DFT results

PBEsol+D3(BJ)+SOC predicts that Al4TeSeS2 (P3m1) (at 6 GPa) (remark: without LO-TO splitting) has a highest Γ-point phonon frequency of 503 cm⁻¹.
MACE-MPA-0 (machine-learned potential) predicts that Y6MoO12 (R-3) (remark: without LO-TO splitting) has a highest Γ-point phonon frequency of 727 cm⁻¹.